## Co3Mn4Rh (space group #139), (100) surface plane, slab thickness = 4.0 Å
BEEF-vdW results
magnetization M: 2.8 μB/atom

## Cl8KNaTl2 (space group #82)
HSE results
remark: doubtful: it includes the strain energy of another functional's geometry
alloy formation enthalpy from the I41/a parent compounds KTlCl4 and NaTlCl4: 5.802 meV atom⁻¹

## NiAs-type AlP, (11-20) surface plane, slab thickness = 7.2 Å
SevenNet-0 (machine-learned potential) results
surface formation energy: 0.3 J/m²

## LaY4Al5 (space group P4/mmm), neutral Y vacancy (site 2 of 2), 40-atom cell, from the pure elements
LDA results
remark: doubtful: it includes the strain energy of another functional's geometry
ΔEf: 2.5 eV

## AgHfSc, (001) slab, thickness ≈ 12 Å, indexed as {001} in the underlying tetragonal cell, Li substituted for the outermost Sc
HSE results
electronic DOS in a window of about ±0.2 eV centered on the Fermi energy: 0.661 states/eV per atom

## PoY (space group #225)
r2SCAN+SOC results
electronic DOS in a window of about ±0.4 eV centered on the Fermi energy: 0.679 states/eV per atom

## K2CdSnS4 (space group I-42m), (100) surface, 15.4 Å film
HSE results
CBM depth below vacuum: 3.4 eV

## As2HfS2Zr (space group #5), neutral interstitial H, 30 atoms/cell
r²SCAN results
displacement d_max of the most displaced host atom: 0.194 Å